Calculated properties

We ran DFT (r2SCAN) on Ir2CrGaO8 (space group Immm) and found that its mean Cr–neighbor distance (6 nearest neighbors) is 1.943 angstrom.